First-principles data

At the r2SCAN level, Sc4SiTe3 (P2/c) shows a density of 5.02 g/cm³, an energy above competing phases of 5 meV/atom, a cohesive energy of 4.69 eV/atom and a states at Fermi level of 0.46 per eV per atom. According to RPBE against the same mixture, AlCr2N3 (P-3m1) (compare: mixture) has an energy in RPBE above the mixture of its competing phases of 71 meV per atom. At the r2SCAN+rVV10 level, BiPb3Te4 (Pm-3m) (remark: the magnetic order is undecided) shows a largest atomic moment of 0.47 μB, a magnetisation of 0.00 T and a size of the spin polarisation at Fermi level of 0.00 %. According to r2SCAN, thallium iridate pyrochlore has a density of 11.25 g/cm³, an energy above competing phases of -51 meV/atom, a cohesive energy of 4.41 eV/atom and a states at Fermi level of 0.28 per eV per atom.